DFT results

We ran mTASK on Al₂InAs₂Sb [P3m1] and found that its hole mass (harmonic mean over directions) is 0.229 m_e.
We ran rVV10 on ScAsS₄ [P-1] (remark: doubtful) and found that its hole mass (harmonic mean over directions) is 1.220 m_e.